Computed values

Pd3Zn in Pmmm, with the lattice vectors of Rh3Zn by r2SCAN meta-GGA => electrical resistivity at 300 K 6 micro-ohm cm
GaAl2BN4 in I-4 by DFT (PBEsol) => bulk modulus B_0 231 GPa
SiSn in I213 by HSE06 hybrid DFT => calculated E_gap 0.0 eV
Ca2AsN3 in Cmc21 by DFT (PBEsol) => bulk modulus B_0 108 GPa